{"compound": "the reaction HCHO* → HCO* + H* on Ru(0001) precovered with 3.1 Me-amd per nm²", "system": "1.59 nm² cell, Me-amd: N,N'-dimethylacetamidinate", "method": "r2SCAN+rVV10//rev-vdW-DF2", "remark": "the same calculation in rev-vdW-DF2 missed its lab check on clean surfaces' barriers; any barrier to entering the layer is left out", "energy of the transition state relative to the gas-phase reactant [eV]": -1.35}
{"compound": "loss of one H atom from adsorbed H2O to the Mo(110) surface, leaving OH* and H*, at a PF3 precoverage of 3.6 per nm²", "system": "periodic surface cell of 1.12 square nanometres", "method": "RPBE//rev-vdW-DF2", "remark": "any barrier to entering the layer is left out", "energy of the transition state relative to the gas-phase reactant [eV]": -0.21}
{"compound": "reaction Ir(EtCp)(cod)* → Ir(cyclo[C(CHCH3)CHCHCHCH])(cod)* + H* on Ir(211) precovered with 1.1 (EtCp) per nm²", "system": "1.82 nm² cell, cod: 1,5-cyclooctadiene", "method": "r2SCAN+rVV10//rev-vdW-DF2", "remark": "the same calculation in rev-vdW-DF2 missed its lab check on clean surfaces' barriers; the layer rearranges into a higher form than its reference, and a lower one may exist; the search may have missed a lower arrangement of the layer; any barrier to entering the layer is left out", "energy of the transition state relative to the gas-phase reactant [eV]": -3.72}
{"compound": "H elimination from the amidinate complex Rh(Me-amd)(CO)2* to Rh(CH3NC(CH3)NCH2)(CO)2* + H* on the Si-covered (10.2 per nm²) (111) face of rhodium", "system": "1.57 nm² cell, Me-amd: N,N'-dimethylacetamidinate", "method": "rev-vdW-DF2", "remark": "this method missed its lab check on clean surfaces' barriers", "energy of the transition state relative to the gas-phase reactant [eV]": -2.05}